Computed values

G0W0+BSE predicts that Pb2YSbO6 (space group Fm-3m) (on the lattice of Ba2YSbO6) has an optical reflectivity at a wavelength of 589 nm of 22.86 % and an index of refraction n for 589 nm light of 2.832.
DFT-PBEsol gives AuAgPd6In4 (space group P3m1) (remark: doubtful: two programs disagree under PBEsol) an optical reflectivity at a wavelength of 589 nm of 59.83 %, an index of refraction n for 589 nm light of 1.699 and an index of refraction n for 193 nm light of 1.511.
HSE06+BSE gives LaY5Sc2O12 (space group P1) an optical reflectivity at a wavelength of 589 nm of 12.04 % and an index of refraction n for 589 nm light of 2.063.
WC gives MgIn2Te4 (space group I422) (at 4 GPa) an optical reflectivity at a wavelength of 589 nm of 47.78 %, an index of refraction n for 589 nm light of 4.686, an imaginary part of the refractive index at 589 nm of 1.887, an index of refraction n for 193 nm light of 1.227 and an imaginary part of the refractive index at 193 nm of 2.245.
OFR2 gives AlGaV₄ (space group No. 65) an optical reflectivity at a wavelength of 589 nm of 52.49 %, an index of refraction n for 589 nm light of 4.016, an imaginary part of the refractive index at 589 nm of 2.942, an index of refraction n for 193 nm light of 1.702 and an imaginary part of the refractive index at 193 nm of 2.225.
DFT-PBEsol gives PSe₃Te (space group No. 11) (at 6 GPa) an optical reflectivity at a wavelength of 589 nm of 48.98 %, an index of refraction n for 589 nm light of 3.265, an imaginary part of the refractive index at 589 nm of 2.721, an index of refraction n for 193 nm light of 0.937 and an imaginary part of the refractive index at 193 nm of 2.145.
DFT-PBEsol gives Ag₄BaY (space group No. 216) (with the lattice vectors of BaYPt₄) an optical reflectivity at a wavelength of 589 nm of 66.97 %, an index of refraction n for 589 nm light of 1.896, an imaginary part of the refractive index at 589 nm of 3.818, an index of refraction n for 193 nm light of 1.245 and an imaginary part of the refractive index at 193 nm of 1.800.
DFT-r2SCAN predicts that VW₂ (space group No. 11) (remark: doubtful: two programs disagree under PBEsol) has an optical reflectivity at a wavelength of 589 nm of 56.37 %, an index of refraction n for 589 nm light of 3.420, an imaginary part of the refractive index at 589 nm of 3.438 and an imaginary part of the refractive index at 193 nm of 3.170.
DFT-PBEsol predicts that PbSnTe₄Zn₂ (space group No. 156) has an optical reflectivity at a wavelength of 589 nm of 34.59 %, an index of refraction n for 589 nm light of 3.468, an imaginary part of the refractive index at 589 nm of 1.117, an index of refraction n for 193 nm light of 1.064 and an imaginary part of the refractive index at 193 nm of 1.977.
DFT-PBEsol gives PbS₆SnSr₄ (space group No. 12) (remark: doubtful: two programs disagree under PBEsol) an optical reflectivity at a wavelength of 589 nm of 34.30 %, an index of refraction n for 589 nm light of 2.829 and an imaginary part of the refractive index at 589 nm of 1.601.
WC gives RuTa (space group No. 123) (+0.5% isotropic strain within the (100) plane) an optical reflectivity at a wavelength of 589 nm of 52.91 %, an index of refraction n for 589 nm light of 4.364, an imaginary part of the refractive index at 589 nm of 2.881, an index of refraction n for 193 nm light of 1.190 and an imaginary part of the refractive index at 193 nm of 3.126.
DFT-PBEsol gives Co₄Fe₄MnNi (space group No. 99) an optical reflectivity at a wavelength of 589 nm of 67.29 %, an index of refraction n for 589 nm light of 3.128, an imaginary part of the refractive index at 589 nm of 4.605, an index of refraction n for 193 nm light of 1.184 and an imaginary part of the refractive index at 193 nm of 1.880.
DFT-r2SCAN predicts that Ge₂Hg₂SSe (space group No. 11) has an optical reflectivity at a wavelength of 589 nm of 54.14 %, an index of refraction n for 589 nm light of 4.250, an imaginary part of the refractive index at 589 nm of 3.083, an index of refraction n for 193 nm light of 1.072 and an imaginary part of the refractive index at 193 nm of 1.975.
DFT-PBEsol gives AuZn5 (space group P-62m) an optical reflectivity at a wavelength of 589 nm of 72.20 %, an index of refraction n for 589 nm light of 3.428, an imaginary part of the refractive index at 589 nm of 5.451 and an imaginary part of the refractive index at 193 nm of 1.852.
LAK predicts that Cd3HgS3Se (space group P4/mmm) has an optical reflectivity at a wavelength of 589 nm of 28.32 %, an index of refraction n for 589 nm light of 3.251, an index of refraction n for 193 nm light of 1.390 and an imaginary part of the refractive index at 193 nm of 1.669.
DFT-r2SCAN gives CdO₄Zn₃ (space group No. 115) ((001)-plane biaxial strain: -2.25%, cell clamped out of plane) an optical reflectivity at a wavelength of 589 nm of 13.31 %, an index of refraction n for 589 nm light of 2.010, an imaginary part of the refractive index at 589 nm of 0.463, an index of refraction n for 193 nm light of 1.930 and an imaginary part of the refractive index at 193 nm of 0.481.
DFT-PBEsol predicts that CCl₆Sr₆Te (space group No. 123) (with the lattice vectors of Ca₆CTeCl₆) has an optical reflectivity at a wavelength of 589 nm of 11.16 %, an index of refraction n for 589 nm light of 1.830, an imaginary part of the refractive index at 589 nm of 0.481, an index of refraction n for 193 nm light of 2.217 and an imaginary part of the refractive index at 193 nm of 0.725.
DFT-HSE06 gives BaCrCuF₆ (space group No. 5) an optical reflectivity at a wavelength of 589 nm of 5.176 %, an index of refraction n for 589 nm light of 1.589, an imaginary part of the refractive index at 589 nm of 0.000, an index of refraction n for 193 nm light of 1.623 and an imaginary part of the refractive index at 193 nm of 0.060.
DFT-PBEsol gives LaCuNiGe2 (space group I-4m2) an optical reflectivity at a wavelength of 589 nm of 44.56 %, an index of refraction n for 589 nm light of 2.985, an imaginary part of the refractive index at 589 nm of 2.379, an index of refraction n for 193 nm light of 1.624 and an imaginary part of the refractive index at 193 nm of 2.426.
DFT-r2SCAN gives β-mercuric sulfide (space group No. 216) an optical reflectivity at a wavelength of 589 nm of 26.10 %, an index of refraction n for 589 nm light of 2.915, an imaginary part of the refractive index at 589 nm of 0.671, an index of refraction n for 193 nm light of 1.802 and an imaginary part of the refractive index at 193 nm of 1.432. In the lab, it shows a refractive index of 3.37 (at 589 nm, 4-coordinate polymorph).
rev-vdW-DF2 predicts that MnO₈Pb₃ (space group No. 166) has an optical reflectivity at a wavelength of 589 nm of 30.75 %, an index of refraction n for 589 nm light of 3.270, an imaginary part of the refractive index at 589 nm of 0.810, an index of refraction n for 193 nm light of 1.751 and an imaginary part of the refractive index at 193 nm of 1.136.
OFR2 gives CdGaSc (space group No. 187) an optical reflectivity at a wavelength of 589 nm of 50.40 %, an index of refraction n for 589 nm light of 3.208, an imaginary part of the refractive index at 589 nm of 2.857, an index of refraction n for 193 nm light of 0.708 and an imaginary part of the refractive index at 193 nm of 2.121.
DFT-PBEsol predicts that AsCd₄CsN₂ (space group No. 123) has an optical reflectivity at a wavelength of 589 nm of 36.56 %, an index of refraction n for 589 nm light of 3.533, an imaginary part of the refractive index at 589 nm of 1.315, an index of refraction n for 193 nm light of 1.287 and an imaginary part of the refractive index at 193 nm of 1.646.
mBEEF predicts that CdOsBr6 (space group R-3) has an optical reflectivity at a wavelength of 589 nm of 17.22 %, an index of refraction n for 589 nm light of 2.319, an imaginary part of the refractive index at 589 nm of 0.436, an index of refraction n for 193 nm light of 1.437 and an imaginary part of the refractive index at 193 nm of 0.916.
DFT-PBEsol predicts that β-tin Si (space group I41/amd) has an optical reflectivity at a wavelength of 589 nm of 71.10 %, an index of refraction n for 589 nm light of 4.750, an index of refraction n for 193 nm light of 0.406 and an imaginary part of the refractive index at 193 nm of 2.817. Measurements on Si (Fd-3m) find a refractive index of 3.42 (at 4000 nm).
DFT-PBEsol gives AuCu₂GaS₄ (space group No. 121) an optical reflectivity at a wavelength of 589 nm of 4.636 %, an index of refraction n for 589 nm light of 1.481, an imaginary part of the refractive index at 589 nm of 0.238, an index of refraction n for 193 nm light of 2.159 and an imaginary part of the refractive index at 193 nm of 1.468.
AM05 gives AuPbZn₂ (space group No. 123) an optical reflectivity at a wavelength of 589 nm of 85.56 %, an index of refraction n for 589 nm light of 1.334, an imaginary part of the refractive index at 589 nm of 5.614, an index of refraction n for 193 nm light of 0.701 and an imaginary part of the refractive index at 193 nm of 1.717.
DFT (LDA) gives RbCd4Bi3 (space group P4/mmm) an optical reflectivity at a wavelength of 589 nm of 53.74 %, an index of refraction n for 589 nm light of 3.648, an imaginary part of the refractive index at 589 nm of 3.153, an index of refraction n for 193 nm light of 0.525 and an imaginary part of the refractive index at 193 nm of 1.593.
DFT-r2SCAN gives Ag₃Cu₄Sn₃ (space group No. 156) an optical reflectivity at a wavelength of 589 nm of 82.43 %, an index of refraction n for 589 nm light of 1.155, an imaginary part of the refractive index at 589 nm of 4.652, an index of refraction n for 193 nm light of 0.793 and an imaginary part of the refractive index at 193 nm of 1.707.
DFT-r2SCAN predicts that Al₃Mo₂ (space group No. 139) (at 4.5 GPa) has an optical reflectivity at a wavelength of 589 nm of 54.16 %, an index of refraction n for 589 nm light of 3.526, an imaginary part of the refractive index at 589 nm of 3.207, an index of refraction n for 193 nm light of 2.242 and an imaginary part of the refractive index at 193 nm of 2.768.
DFT-PBEsol predicts that CdPb₃SSe₃ (space group No. 38) (atomic ordering with Pm symmetry) has an optical reflectivity at a wavelength of 589 nm of 52.11 %, an index of refraction n for 589 nm light of 5.075, an imaginary part of the refractive index at 589 nm of 2.342, an index of refraction n for 193 nm light of 1.130 and an imaginary part of the refractive index at 193 nm of 1.600.
DFT (LDA) gives stannite Cu₂HgSe₄Sn (+2.4% isotropic strain within the (001) plane) an optical reflectivity at a wavelength of 589 nm of 28.68 %, an index of refraction n for 589 nm light of 2.844, an imaginary part of the refractive index at 589 nm of 1.084, an index of refraction n for 193 nm light of 1.808 and an imaginary part of the refractive index at 193 nm of 2.023.